Compound  Space group  System  Theory  Remark  Result
SrCuCrS3  P21/m  spins 90° spiral  HSE06  -  largest spin moment on one atom 2.936 μB
orthorhombic VPdSi  Pnma  -  AM05  doubtful: it includes the strain energy of another functional's geometry  formation energy -0.6 eV per atom
CrTeBr  C2/m  -  HLE17  -  net magnetic moment 1.0 μB per atom
C10H8FNO2S  P-1  -  rVV10  -  formation energy -0.2 eV per atom